First-principles data

- L12 CrPd3: rVV10 (remark: not the ground state) near-Fermi-level density of states (DOS, window half-width ≈ 0.2 eV) 1.446 states/eV per atom, average vF 2.371 10⁵ m/s, DOS spin polarization near EF 54.57 %, largest local spin magnetic moment μ_spin 2.937 μ_B
- PdCuBiO (P4/nmm): hybrid DFT (HSE06) near-Fermi-level density of states (DOS, window half-width ≈ 0.2 eV) 0.409 states/eV per atom, elastic tensor component C11 122.3 GPa, elastic tensor component C12 90.91 GPa, elastic tensor component C13 33.23 GPa, elastic tensor component C33 36.08 GPa, elastic tensor component C44 -0.56 GPa
- Ni3Co2Cu (P-3m1), same cell size and shape as Ti3Co2Cu: PBEsol+SOC near-Fermi-level density of states (DOS, window half-width ≈ 0.2 eV) 2.191 states/eV per atom, largest local spin magnetic moment μ_spin 1.974 μ_B, maximum absolute m_orb over all atomic sites 0.161 μ_B
- α-VIr (Cmmm), ε = -1.5% along [100], all other strain components zero: hybrid DFT (HSE06) near-Fermi-level density of states (DOS, window half-width ≈ 0.2 eV) 0.143 states/eV per atom, strain energy 5.646 meV atom⁻¹, uniaxial tensile stress (negative in compression) -9.088 GPa
- Ca2Zn2Al (Immm): SCAN+rVV10 near-Fermi-level density of states (DOS, window half-width ≈ 0.2 eV) 0.432 states/eV per atom
- Ti2NiAu (P4mm): hybrid DFT (HSE06) near-Fermi-level density of states (DOS, window half-width ≈ 0.2 eV) 0.485 states/eV per atom, average vF 4.127 10⁵ m/s
- AuAs (Cmcm): DFT-LDA near-Fermi-level density of states (DOS, window half-width ≈ 0.2 eV) 0.365 states/eV per atom, average vF 6.434 10⁵ m/s
- Ti4MoWC4 (Pm), +0.75% biaxial strain parallel to (001): r2SCAN+rVV10 near-Fermi-level density of states (DOS, window half-width ≈ 0.2 eV) 0.294 states/eV per atom
- HfIr2Cu (I4/mmm), same cell size and shape as TaIr2Cu: optB88-vdW near-Fermi-level density of states (DOS, window half-width ≈ 0.2 eV) 0.669 states/eV per atom, average vF 4.176 10⁵ m/s
- FePt2Ni (P4/mmm), +1% biaxial strain parallel to (001): HSE03 near-Fermi-level density of states (DOS, window half-width ≈ 0.2 eV) 0.314 states/eV per atom, DOS spin polarization near EF -48.90 %, largest local spin magnetic moment μ_spin 3.751 μ_B, strain energy 2.540 meV atom⁻¹, mean in-plane normal stress in the tension-positive convention 2.930 GPa
- Fe4TiSi3 (P4/mmm): DFT-LDA near-Fermi-level density of states (DOS, window half-width ≈ 0.2 eV) 0.248 states/eV per atom
- ZrNbTi2N4 (Pmm2), same cell size and shape as ZrNbW2N4: hybrid DFT (HSE06) near-Fermi-level density of states (DOS, window half-width ≈ 0.2 eV) 0.386 states/eV per atom
- SrHg3Ga (I4mm), +1.5% [100] uniaxial strain: r2SCAN+SOC near-Fermi-level density of states (DOS, window half-width ≈ 0.2 eV) 0.418 states/eV per atom
- CdZnO2 (I4_1/amd): DFT-LDA near-Fermi-level density of states (DOS, window half-width ≈ 0.2 eV) 0.139 states/eV per atom
- Ti3O (Cmcm): optB88-vdW near-Fermi-level density of states (DOS, window half-width ≈ 0.2 eV) 1.373 states/eV per atom
- NiAl (nickel monoaluminide) (P2_13): DFT-LDA near-Fermi-level density of states (DOS, window half-width ≈ 0.2 eV) 0.340 states/eV per atom